Simulation summary

[r2SCAN+rVV10] metal-ferroelectric-metal stack of (111)-oriented Pca2_1 Hf₀.₅Zr₀.₅O₂ and Rh(111) electrodes at zero bias, 6 cation planes thick, ordered alloy, fcc Rh strained to fit the film, abrupt single-domain model, polarization counted from cubic fluorite, with 1 O removed for each outermost cation at its top interface, polarized toward the top interface, planes counted from the interface that the polarization points away from (remark: not checked against measurements): layer-projected DOS at the Fermi energy, cation layer 1 = 0.057 per eV per cation, layer-projected DOS at the Fermi energy, cation layer 2 = 0.0035 per eV per cation, layer-projected DOS at the Fermi energy, cation layer 3 = 0.00019 per eV per cation, layer-projected DOS at the Fermi energy, cation layer 4 = 0.00049 per eV per cation, layer-projected DOS at the Fermi energy, cation layer 5 = 0.011 per eV per cation, layer-projected DOS at the Fermi energy, cation layer 6 = 0.17 per eV per cation
[DFT-r2SCAN] indium zinc oxide (amorphous, 1 In per 5 Zn), O atom (bonded to 1 In and 3 Zn; 3.75 Å from the defect) at an O vacancy holding one H (charge +1; as H on metal; the missing O was bonded to 1 In and 3 Zn; nearest metals Zn at 2.0 Å, Zn at 2.2 Å, In at 2.6 Å, Zn at 2.7 Å and Zn at 3.2 Å) (remark: not checked against measurements; a learned potential made the glass; without the cell's charged background, about 0.2 eV higher per unit of positive charge; with the core hole its sign may differ): initial-state O 1s core-level shift (CLS) from the mean O binding energy in the defect-free film = 0.00 eV, initial-state ΔBE(O 1s) vs. the same atom without the defect = 0.11 eV
[r2SCAN+rVV10] single Co adatom on Ru(0001) with Pd in a quarter of its top layer (remark: the added element's arrangement is assumed): shortest distance to an Ru atom at the transition state of the lowest-barrier hop = 2.34 Å, transition-state height above the clean surface's topmost atom, for the lowest-barrier hop = 1.83 Å, Bader charge at the saddle point for the most favorable hop = 0.30 e, size of the adatom's Hirshfeld spin moment at the activated state of the easiest hop = 2.27 μ_B
[DFT-r2SCAN] cubic In₂O₃, Si incorporated on the In sublattice complexed with an In vacancy, charge -2, C1 symmetry, atom: the defect's Si, with 4 O as neighbours: Einstein frequency along the stiffest axis (all other atoms fixed) = 646 cm^-1, single-atom vibrational frequency along the axis of intermediate stiffness with all other atoms frozen = 614 cm^-1, lowest principal Einstein frequency of the atom with the rest of the lattice held fixed = 508 cm^-1